DFT results

LaRuF6 in Fm-3m by r2SCAN and HSE06 → strongest infrared line 483 cm-1, strongest infrared line's intensity 2861 km/mol, total infrared intensity 3337 km/mol, highest polar longitudinal frequency 617 cm-1
B1 lithium fluoride by DFT-r2SCAN → nearest neighbours (Li–F) 1.99 Å
Ag2InBSe4 in I-4 by DFT-r2SCAN (remark: signs depend on the cell's orientation) → Pockels coefficient (r51) 3.94 pm/V, Pockels coefficient (r41) 3.53 pm/V, Pockels coefficient (r13) 3.49 pm/V, Pockels coefficient (r63) 2.50 pm/V
cubic Laves phase TaCr2 by DFT-r2SCAN → highest phonon frequency 416 cm-1, mean phonon frequency 211 cm-1, Debye temperature of the mean phonon frequency 404 K, widest phonon gap 9 cm-1, zero point energy 39.2 meV/atom, isochoric specific heat at 298 K 0.239 J/(g K)
ordered CuInTe1.5S0.5 in C2, free carriers (electrons) by r2SCAN+SOC (remark: The undoped crystal's own electrons and holes change the coefficient by 10 μV/K or more up to 10¹⁸ per cm³ at 600 K and up to 10¹⁹ at 900 K, and the second set's often at heavier doping and lower temperature too. Those values hang on the gap, and on giving electrons and holes the same relaxation time. r2SCAN usually makes a gap too narrow. HSE06 gives these bands a gap of 0.85 eV) → highest power factor over relaxation time (with a coefficient of at least 100 microvolt per K, 300 K) 0.93 ×10¹⁰ W/(m K² s), highest power factor over relaxation time (with a coefficient of at least 100 microvolt per K, 600 K) 11 ×10¹⁰ W/(m K² s)
Sc6MoO12 in R-3 by DFT-HSE06 → electronic permittivity 4.64, refractive index 2.15, birefringence 0.048, reflectance below the gap 0.134, electronic polarisability 28.1 Å³ per formula unit
BaMnF4 in Cmc21 by DFT-HSE06 → electronic permittivity 2.29, refractive index 1.51, birefringence 0.034, reflectance below the gap 0.042, electronic polarisability 6.85 Å³ per formula unit [experiment: refractive index 1.499 (at 589 nm, middle principal value)]
IrNb3(PO4)6 in R3 by DFT-r2SCAN → strongest infrared line 919 cm-1, strongest infrared line's intensity 14773 km/mol, total infrared intensity 53426 km/mol, highest polar longitudinal frequency 1236 cm-1
RhSbTe in P213 by DFT-r2SCAN → highest polar longitudinal frequency 236 cm-1
K3CoF6 (potassium hexafluorocobaltate(III)) in C2/m by r2SCAN+U and HSE06 → strongest infrared line 484 cm-1, strongest infrared line's intensity 432 km/mol, total infrared intensity 2017 km/mol, highest polar longitudinal frequency 556 cm-1
Y5Zr3Ni16As12 in P-62m by DFT-PBEsol → resistivity at 300 K 190 μΩ cm
iridarsenite (iridium diarsenide) in P21/c, free carriers (electrons) by HSE06+SOC → Seebeck coefficient at 300 K (doping 1e+18 per cm³) -560 μV/K, Seebeck coefficient at 300 K (doping 1e+19 per cm³) -363 μV/K, Seebeck coefficient at 300 K (doping 1e+20 per cm³) -182 μV/K, Seebeck coefficient at 300 K (doping 1e+21 per cm³) -87 μV/K